Calculated properties

- baddeleyite-type HfO2, F_O–S_O complex, charge 0, spin 1/2, on the O site with 3 Hf at a mean 2.08 Å and the O site with 3 Hf at a mean 2.08 Å, about C1 symmetry, nucleus: Hf with 7 O at 2.05 to 2.26 Å, 3.17 Å from the atom with the most spin: DD-PBE0 on HSE06 geometries (remark: this charge is never the stable one) net unpaired spin inside the atomic Voronoi polyhedron 0.140 electrons
- 4H-SiC (P63mc), B on Si's site next to Ge on Si's site, 4H polytype, charge 0, spin 1/2, on the hexagonal site of Si and the hexagonal site of Si, about C1 symmetry, nucleus: Si with 4 C at 1.86 to 1.89 Å, 1.86 Å from the atom with the most spin, the lower in isotropic coupling's size of 2 such: r²SCAN on HSE06 geometries net unpaired spin inside the atomic Voronoi polyhedron 0.003 electrons
- Si, N_Si–Se_Si complex, charge 0, spin 1/2, about C3v symmetry, nucleus: Si with 4 Si at 2.35 to 2.41 Å, 5.91 Å from the atom with the most spin, mean of 6 alike: r²SCAN on HSE06 geometries (remark: the cell is far too small for this state; sensitive to the k-mesh) net unpaired spin inside the atomic Voronoi polyhedron 0.008 electrons